DFT results

We ran r2SCAN+rVV10 on PdC10N2H8I2Cl2 (space group P-1) and found that its d$_{NN}$(H–C) is 1.08 angstrom, its d$_{NN}$(N–C) is 1.34 angstrom, its distance between nearest carbon atoms is 1.38 angstrom, its d$_{NN}$(N–Pd) is 2.01 angstrom, its d$_{NN}$(C–I) is 2.09 angstrom and its d$_{NN}$(Pd–Cl) is 2.33 angstrom.